Computed values

non-crystalline Si3N4 functionalized with NH2 at 4.3 groups/nm² and NH at 4.3 groups/nm², Ti atom (bonded to 4 N, and to N of the surface) of intact adsorbed Ti(NMe2)4, surface concentration Γ = 0.86 nm⁻² | r²SCAN ΔSCF on r²SCAN+rVV10 geometries (remark: not checked against measurements; one small patch, and a learned potential made the glass; the surface is metastable, as it has a lower form; partly dissociated, with a bond stretched by over 18%; a bond of the surface opens; less sure for a transition metal in a compound) | initial-state part of the Ti 2p3/2 shift (relative to Ti bonded to 4 N in gaseous Ti(NMe2)4): 0.81 eV
hydroxylated anatase TiO2(001), with 4.7 terminal OH per nm², surface Ti atom (bonded to 5 O, and to N of the adsorbate; 1.4 Å below the adsorbate-free surface's top heavy atom) beside reacted Hf(NMe2)4 (turned into C8H25HfN4 (with H from the slab, on O and Ti)), coverage 0.78 per nm² | r²SCAN ΔSCF on r²SCAN+rVV10 geometries (remark: its lab check passed, but had no case like this; the real surface's full reconstruction is left out; other products may be lower; less sure for a transition metal in a compound) | ΔBE_initial(Ti 2p3/2) vs. substrate peak: -0.26 eV